{"formula": "Ag-doped Au at 600 K", "xc": "DFT (r2SCAN)", "grain-boundary segregation free energy ΔG_seg [eV]": -0.072, "minimum segregation energy [eV]": -0.046, "change in crystal volume due to one solute atom [Å3]": -0.352}